Simulation summary

TiH2 (101) (I4/mmm) grown on Sr2PdO3 (001) (Immm) | r2SCAN+rVV10 (remark: this method failed a lab check: work of separation) | work of separation 1.12 J/m²
a-P0.7Ti0.3O2.35 on 4H-SiC | r²SCAN (remark: a learned potential made the glass) | insulator density 2.328 g/cm³ | insulator's optical permittivity 2.653